Calculated properties

We ran r2SCAN+rVV10 on a surface Hf atom (bonded to 5 O and F, and to O of the adsorbate; 3.3 Å below the adsorbate-free surface's top heavy atom) beside intact adsorbed hexafluoroacetylacetone (enol) on amorphous HfO2 with 6.7 F per nm² (coverage 0.84 per nm²) (remark: one small patch, and a learned potential made the glass; the surface is metastable, as it has a lower form; a bond of the surface opens) and found that its shortest Hf–O bond length is 1.98 Å, its maximum Hf–O bond length is 2.75 Å, its internuclear distance of the hafnium-fluorine bond is 2.14 Å and its surface–adsorbate Hf–O bond length is 2.07 Å.